{"formula": "Ra₂Sn", "sg": "Fm3̄m, no. 225", "case": "(1 1 1)-oriented surface, film 4.9 angstroms in thickness", "xc": "HSE06", "electron affinity [eV]": 2.11}
{"formula": "Mg₂Zn₃Se₄Te", "sg": "R3m, no. 160", "case": "neutral Mg vacancy defect (next to 1 Se and 3 Te), 40-atom host supercell, chemical potentials taken from the elemental phases", "xc": "HSE06", "remark": "doubtful: it includes the strain energy of another functional's geometry", "formation energy [eV]": 3.69}
{"formula": "tetragonal sodium tetrathioantimonate", "sg": "P4̄2₁c, no. 114", "case": "neutral Sb vacancy defect, cell size N_atoms = 32", "xc": "LDA", "net spin moment of the cell [μB]": 2.999, "largest spin moment on one atom [μB]": 0.373}
{"formula": "B2 cobalt monosilicide", "case": "substitutional Pd on the Co site, 1 out of 16", "xc": "PBEsol", "substitution energy [eV]": 1.12}
{"formula": "scheelite-type calcium molybdenum oxide", "case": "substitutional P on the O site, 1 out of 16", "xc": "LDA", "remark": "doubtful: it includes the strain energy of another functional's geometry", "substitution energy [eV]": 6.89}
{"formula": "VSnS₂Se₂", "sg": "Cm, no. 8", "case": "substitutional Sb on the Se site (next to 1 Sn and 2 V), 1 out of 12", "xc": "r2SCAN+D3(BJ)", "substitution energy [eV]": 0.22}
{"formula": "Sc3CoPd2", "sg": "P4/mmm", "case": "Fe substituting for Co, 1 in 4", "xc": "PBEsol", "remark": "doubtful", "net spin moment of the cell [μB]": 0.000, "largest spin moment on one atom [μB]": 0.000, "spin polarisation near the Fermi level [%]": 2.43}
{"formula": "BaPdP", "sg": "P2₁3, no. 198", "case": "neutral C interstitial defect, 24-atom host supercell, chemical potentials taken from the elemental phases", "xc": "HSE06", "remark": "doubtful: it includes the strain energy of another functional's geometry", "formation energy [eV]": 2.81}
{"formula": "TiSn3S2Se6", "sg": "P3m1", "case": "Zr substituting for Ti, 1 in 4", "xc": "MACE-MPA-0+D3(BJ) (machine-learned potential)", "substitution energy [eV]": -0.87}
{"formula": "Mn2N", "sg": "P-31m", "case": "O substituting for N (site 1 of 2), 1 in 9", "xc": "r2SCAN+rVV10", "substitution energy [eV]": -0.64}
{"formula": "Mg₂Rh", "sg": "I4/mmm, no. 139", "case": "(1 1 0)-oriented surface, film 6.7 angstroms in thickness", "xc": "r2SCAN", "work function [eV]": 4.06}
{"formula": "MoBrCl3", "sg": "C2/m", "xc": "HSE06", "remark": "doubtful", "electron effective mass [m_e]": 2.94}
{"formula": "RbFeGaF6", "sg": "P312", "case": "neutral F vacancy, 27-atom cell", "xc": "BLYP", "computed gap between filled and empty levels [eV]": 0.000}
{"formula": "CoNi2Cu2Al5", "sg": "P4mm", "xc": "optPBE-vdW", "remark": "doubtful", "spin polarisation near the Fermi level [%]": 1.79}
{"formula": "Mn3WFe2B4", "sg": "Amm2", "xc": "r2SCAN", "magnetic moment [μB/atom]": 1.03}
{"formula": "Hg2Zn3Te5", "sg": "Cm", "case": "(010) surface, 4.4 Å film", "xc": "HSE06", "computed smallest direct gap [eV]": 2.570}